Crystal, System, Theory, Local magnetic moment in the atomic spheres of the Mo at 13.99 fs [μB], Local magnetic moment in the atomic spheres of the Mo at 27.19 fs [μB], Local magnetic moment in the atomic spheres of the Mo at 42.59 fs [μB], Local magnetic moment in the atomic spheres of the Mo at 60.19 fs [μB], Local magnetic moment in the atomic spheres of the Mo at 79.99 fs [μB], Local magnetic moment in the atomic spheres of the Mo at 106.39 fs [μB]
H/Mo(110) at a coverage of 7.2 atoms/nm², "recoil ejection of Mo from the surface, Mo kicked along the outward surface normal with 8.211 eV, bonded by 10 Mo-Mo and 2 Mo-H bonds, 1.11 Å beneath the topmost atom, 0.84 nm² supercell, T = 0 K, single trajectory", r²SCAN molecular dynamics, 0.00, 2.13, 2.94, 3.69, 4.03, 4.30